| Crystal | Symmetry | Case | Functional | Remark | Result |
|---|---|---|---|---|---|
| hexagonal LuScO₃ | P6₃cm, #185 | - | r²SCAN | - | electronic permittivity by r2SCAN 4.05 |
| antifluorite Na₂O(111)/trigonal CaMg₂N₂(0001) | - | - | r2SCAN+rVV10 with HSE06 band edges | - | valence offset (film less substrate) -2.64 eV; conduction offset (film less substrate) -2.36 eV |
| fcc Cu(100) on a tetragonal SnO₂(100) substrate | - | - | r2SCAN+rVV10 | - | shortest distance across 1.94 Å; interface dipole -1.50 eV |
| α-CaF₂(111)/cubic Mg₂Ge(111) | - | - | r2SCAN+rVV10 with HSE06 band edges | - | valence offset (film less substrate) -7.35 eV; conduction offset (film less substrate) 1.72 eV |
| InGaAs (In content 75%)/In₀.₁₂₅Ga₀.₈₇₅As₀.₆₂₅Sb₀.₃₇₅ heterojunction on a (001) InP substrate | - | - | HSE06 + SOC | - | electron barrier from the first layer into the second 0.419 eV; hole barrier from the first layer into the second -0.271 eV; calculated first layer's gap 0.448 eV; calculated second layer's gap 0.596 eV |
| Os(0001) on top of MoN(101̄1) | - | - | r2SCAN+rVV10 | - | work of separation 4.66 J/m²; work of adhesion (at most twice the metal's surface energy) 4.66 J/m²; contact angle 73.9 degrees; spacing 1.94 Å |
| cubic TaV₂Al | Fm3̄m, #225 | - | r²SCAN | - | net magnetic moment 0.0 μB/atom |
| hexagonal AlN(0001)B on a hexagonal MoS₂(0001) substrate, coincidence cell 2 | - | - | r2SCAN+rVV10 | - | work of separation 0.825 J/m²; shortest distance across 2.62 Å; interface dipole -0.112 eV |
| Fm-3m MgS(100) on P-1 HfZrO4(001) [baddeleyite (001)] | - | - | r2SCAN+rVV10 with HSE06 band edges | - | valence offset (film less substrate) 1.74 eV; conduction offset (film less substrate) 0.207 eV |
| face-centered cubic Al(100) on a tetragonal BaTiO₃(100) substrate | - | - | r2SCAN+rVV10 | - | shortest distance across 1.87 Å; interface dipole -0.0118 eV |
| cubic Xe(100)/proustite Ag₃AsS₃(112̄0) | - | - | r2SCAN+rVV10 with HSE06 band edges | - | valence offset (film less substrate) -2.86 eV; conduction offset (film less substrate) 2.33 eV |
| P63/mcm Nb5N6(0001) on Fd-3m HfMo2(111) | - | - | r2SCAN+rVV10 | - | work of separation 4.48 J/m²; shortest distance across 2.26 Å; contact potential 0.390 eV |
| β-Ga₂O₃/β-Al₀.₇₅In₀.₂₅GaO₃ heterojunction on a (2̄01) β-Al₀.₂₅Ga₁.₇₅O₃ substrate | - | - | a dielectric-dependent hybrid + SOC | this method failed a lab check: barrier for holes | hole barrier from the first layer into the second -0.0661 eV |
| amorphous Zr₀.₆Si₀.₄O₂/4H-SiC interface | - | - | dielectric-dependent PBE0 | a learned potential made the glass | calculated insulator gap 6.73 eV |
| NdMg2Si2 | P4/mmm | - | r²SCAN | - | formation energy -0.5 eV/atom |
| cubic BaF₂(111)/orthorhombic RuSb₂(010), coincidence cell 3 | - | - | r2SCAN+rVV10 with HSE06 band edges | - | valence offset (film less substrate) -4.76 eV; conduction offset (film less substrate) 3.55 eV |
| orthorhombic Ag₂GeS₃(110) on an anti-Ruddlesden-Popper Na₄OI₂(001) substrate | - | - | r2SCAN+rVV10 | - | work of separation 0.389 J/m²; shortest distance across 2.76 Å; interface dipole 1.10 eV |
| P42/mnm IrO2(110) on P63mc AlN(10-10) | - | - | r2SCAN+rVV10 | - | shortest distance across 1.49 Å; interface dipole 1.23 eV |
| tetragonal Hf₃P | I4̄, #82 | - | r²SCAN | - | formation energy -0.8 eV/atom |
| trigonal PtSe₂(0001) on a cubic BaSe(100) substrate | - | - | r2SCAN+rVV10 | this method failed a lab check: work of separation | work of separation 0.431 J/m² |
| orthorhombic V₃CAs | Cmcm, #63 | partner: GaN(10-10) | r2SCAN+rVV10 with HSE06's edges | - | Schottky barrier for electrons against GaN(10−10) by r2SCAN+rVV10 with HSE06's edges 1.26 eV; Schottky barrier for holes against GaN(10−10) by r2SCAN+rVV10 with HSE06's edges 1.99 eV |
| Fm-3m PbF2(110) on R-3m KLuS2(10-14) | - | - | r2SCAN+rVV10 with HSE06 band edges | - | valence offset (film less substrate) -2.41 eV; conduction offset (film less substrate) -0.262 eV |
| hexagonal LaCu₂(101̄0) on an orthorhombic La₂TiO₅(001) substrate | - | - | r2SCAN+rVV10 | - | shortest distance across 2.32 Å; interface dipole 1.19 eV |
| Ta₂Si/Si(111) metal-semiconductor junction | - | - | r2SCAN with HSE06 band edges | - | electron barrier 0.521 eV; hole barrier 0.598 eV |